Computed values

Compound, Symmetry, Case, Functional, Remark, Result, experiment
(0001) hexagonal close-packed Pd surface, -, thickness t = 13.7 Å, r²SCAN, -, E_vac − E_F 5.3 eV, "Pd (fcc, Fm-3m): work function = 5.12 eV"
HfSSe, #12, "ultrathin sheet, 2-layer slab", PBEsol, -, ionization potential 5.8 eV, -
double perovskite Ca2O6WZn, -, -, vdW-DF-C09, -, m_h* (harmonic average over directions) 0.798 mₑ, -
BiSbS3, R3m, "sheet, 1 layer", HSE06@PBE, doubtful, electron affinity (EA) 5.0 eV, -
Al4Cd2SSe7, #160, -, PBE+D3(BJ), doubtful: it includes the strain energy of another functional's geometry, E_f -0.8 eV atom⁻¹, -
(001) scheelite-type GeHfO4 surface, -, thickness t = 10.4 Å, HSE06@PBE, -, theoretical min. direct gap 5.824 eV, -
Zn2SO, Cm, "(010) surface, 5.2 Å film", PBEsol, -, average nearest-neighbor distance 1.993 Å; extent of the slab's atomic coordinates along the surface normal 4.108 Å; shortest interatomic contact 1.867 Å, -
CuI, P4/nmm, -, r²SCAN+D3(BJ), -, electron band mass 0.23 mₑ, CuI (cubic (Td)): electron mass = 0.3 m_e (single crystal)
Ti3O5 (titanium oxide), #63, "(001) surface plane, thickness t = 9.9 Å", PBE, -, magnetization M 0.0 μ_B/atom, -
WMoSe4 (tungsten molybdenum selenide), #59, "ultrathin sheet, number of layers: 1", LDA, -, electron affinity (EA) 4.0 eV, -
Cs5AgSe3 (cesium silver selenide), #157, "neutral Cs vacancy (VCs) (3-fold site), 27-atom cell, chemical potentials of the pure elements", PBE, -, formation enthalpy 1.7 eV, -
Mg-Hg compound Mg2Hg, #62, "neutral Hg self-interstitial (Hg_i), supercell size: 24 atoms", PBE, -, electronic density of states near the Fermi level (within about 0.4 eV) 0.329 states/eV per atom, -